Simulation summary

Within r²SCAN on HSE06 geometries, the N_C–Be_Si center in 4H-SiC (4H polytype, charge 0, spin 1/2, on the hexagonal site of C and the hexagonal site of Si, about Cs symmetry, nucleus: Si with 4 C at 1.86 to 1.89 Å, 1.86 Å from the atom with the most spin) is found to have a net spin on the atom (in its Voronoi cell) of -0.001 electrons.
Within DFT-HSE06, a Cr_Sn center in rutile SnO₂ in P4₂/mnm (charge +1, spin 1/2, about D2h symmetry, nucleus: Cr with 6 O at 1.89 to 1.90 Å, part of the defect and with the most spin) (remark: the ground state is unsure) is found to have a net spin on the atom (in its Voronoi cell) of 1.319 electrons, a net s spin on the atom (in its PAW sphere) of 0.012 electrons, a net p spin on the atom (in its PAW sphere) of 0.019 electrons and a net d spin on the atom (in its PAW sphere) of 1.306 electrons.
Within PBEsol on HSE06 geometries, an Os_Hf center in monoclinic HfO₂ in P2₁/c (charge +1, spin 3/2, about C1 symmetry, nucleus: Hf with 7 O at 2.04 to 2.21 Å, 3.19 Å from the atom with the most spin) is found to have a net spin on the atom (in its Voronoi cell) of 0.006 electrons.
An Ir_Si center in α-quartz SiO₂ (charge -1, spin 1, about C2 symmetry, nucleus: Si with 4 O at 1.60 to 1.63 Å, 3.03 Å from the atom with the most spin, mean of 2 alike) was studied in DFT-HSE06, where its net spin on the atom (in its Voronoi cell) equals 0.002 electrons, its net p spin on the atom (in its PAW sphere) equals 0.001 electrons and its net d spin on the atom (in its PAW sphere) equals 0.002 electrons.
The V_P–Te_P center in GaP (charge +1, spin 1/2, about C1 symmetry, nucleus: Ga with 3 P at 2.36 to 2.44 Å and 1 Ga at 2.70 Å, 3.74 Å from the atom with the most spin) was studied in PBEsol on HSE06 geometries (remark: this charge is never the stable one), where its net spin on the atom (in its Voronoi cell) equals 0.053 electrons.
The Sc_Zr–Cl_O center in m-ZrO₂ (charge -1, spin 1/2, on the O site with 3 Zr at a mean 2.09 Å, about C1 symmetry, nucleus: Sc with 6 O at 2.03 to 2.61 Å and 1 Cl at 2.40 Å, part of the defect, 4.63 Å from the atom with the most spin) was studied in DFT-HSE06, where its net spin on the atom (in its Voronoi cell) equals 0.001 electrons and its net d spin on the atom (in its PAW sphere) equals 0.001 electrons.
Within r²SCAN on HSE06 geometries, the Y_Al–Ge_Al center in AlN (charge 0, spin 1/2, about C1 symmetry, nucleus: N with 2 Al at 1.83 to 1.84 Å, 1 Ge at 1.91 Å and 1 Y at 2.19 Å, 1.91 Å from the atom with the most spin) (remark: this charge is never the stable one) is found to have a net spin on the atom (in its Voronoi cell) of 0.129 electrons.
A Be_C center in diamond (C) (charge 0, spin 1, about Cs symmetry, nucleus: C with 3 C at 1.49 to 1.52 Å and 1 Be at 1.64 Å, 2.74 Å from the atom with the most spin) was studied in r²SCAN on HSE06 geometries, where its net spin on the atom (in its Voronoi cell) equals 0.138 electrons.
Within PBEsol on HSE06 geometries, Ge on Si's site next to interstitial Cu in diamond cubic Si in Fd-3m (charge 0, spin 1/2, about C2v symmetry, nucleus: Si with 3 Si at 2.35 to 2.38 Å, 1 Ge at 2.44 Å and 1 Cu at 2.45 Å, 2.45 Å from the atom with the most spin, mean of 2 alike) (remark: probably depends on the cell's size) is found to have a net spin on the atom (in its Voronoi cell) of 0.015 electrons.
A Mn_B center in c-BN (charge 0, spin 2, about D2d symmetry, nucleus: B with 4 N at 1.54 to 1.58 Å, 2.6 Å from the atom with the most spin, mean of 8 alike) was studied in DFT-HSE06 (remark: the ground state is unsure), where its net spin on the atom (in its Voronoi cell) equals 0.013 electrons, its net s spin on the atom (in its PAW sphere) equals 0.003 electrons and its net p spin on the atom (in its PAW sphere) equals 0.005 electrons.
Within DD-PBE0 on HSE06 geometries, the Mg_Ga–Fe_Ga center in GaN (charge -1, spin 5/2, about Cs symmetry, nucleus: Fe with 4 N at 1.92 to 1.98 Å, part of the defect and with the most spin) is found to have a net spin on the atom (in its Voronoi cell) of 4.052 electrons.
The Oᵢ–Fᵢ center in zincblende Si₀.₅Ge₀.₅ (an ordered alloy, charge 0, spin 1/2, about Cs symmetry, nucleus: Si with 4 Ge at 2.39 to 2.40 Å, 5.95 Å from the atom with the most spin) was studied in r²SCAN on HSE06 geometries (remark: this charge is never the stable one; sensitive to the k-mesh), where its net spin on the atom (in its Voronoi cell) equals 0.021 electrons.
Within DD-PBE0 on HSE06 geometries, the Si_N–Si_N center in β-Si₃N₄ in P6₃/m (charge -1, spin 1/2, on the N site with 3 Si at a mean 1.73 Å and the N site with 3 Si at a mean 1.73 Å, about C1 symmetry, nucleus: Si with 4 Si at 2.17 to 2.25 Å, part of the defect, 3.31 Å from the atom with the most spin) (remark: this charge is never the stable one) is found to have a net spin on the atom (in its Voronoi cell) of 0.006 electrons.
Within DFT-HSE06, Y on La's site next to a vacancy of O in hexagonal La2O3 in P-3m1 (charge +1, spin 1/2, on the O site with 6 La at a mean 2.73 Å, about Cs symmetry, nucleus: La with 7 O at 2.35 to 2.74 Å, 7.33 Å from the atom with the most spin) is found to have a net spin on the atom (in its Voronoi cell) of 0.001 electrons.
Within DD-PBE0 on HSE06 geometries, the N_O–F_O center in ZrSiO₄ in I4₁/amd (charge -1, spin 1/2, about Cs symmetry, nucleus: Zr with 7 O at 2.15 to 2.32 Å and 1 F at 2.26 Å, with the most spin) (remark: this charge is never the stable one) is found to have a net spin on the atom (in its Voronoi cell) of 0.731 electrons.
A Ga_P center in InP (charge +3, spin 1/2, about Cs symmetry, nucleus: P with 4 In at 2.51 to 2.58 Å, 4.52 Å from the atom with the most spin, mean of 2 alike) was studied in PBEsol on HSE06 geometries (remark: this charge is never the stable one), where its net spin on the atom (in its Voronoi cell) equals 0.047 electrons.
A Re_Mg center in MgO (charge +1, spin 1, about D4h symmetry, nucleus: Mg with 6 O at 2.06 to 2.15 Å, 3.02 Å from the atom with the most spin, mean of 8 alike) was studied in r²SCAN on HSE06 geometries, where its net spin on the atom (in its Voronoi cell) equals 0.003 electrons.
The V_Al–Hf_Al center in alpha-Al₂O₃ (charge -3, spin 1/2, about C1 symmetry, nucleus: Al with 6 O at 1.81 to 2.00 Å, 3.42 Å from the atom with the most spin) was studied in r²SCAN on HSE06 geometries, where its net spin on the atom (in its Voronoi cell) equals 0.004 electrons.
Within r²SCAN on HSE06 geometries, the W_Hf–La_Zr center in ordered Hf₀.₅Zr₀.₅O₂ in Pc (polar orthorhombic phase, Hf and Zr in alternate (001) planes, charge 0, spin 1/2, about C1 symmetry, nucleus: W with 7 O at 1.85 to 2.28 Å, part of the defect and with the most spin) is found to have a net spin on the atom (in its Voronoi cell) of 0.734 electrons.
Within r²SCAN on HSE06 geometries, Rh on Ga's site in beta-Ga2O3 in C2/m (charge +1, spin 1/2, on the Ga site with 6 O at a mean 2.00 Å, about Cs symmetry, nucleus: Rh with 6 O at 1.93 to 2.03 Å, part of the defect and with the most spin) is found to have a net spin on the atom (in its Voronoi cell) of 0.630 electrons.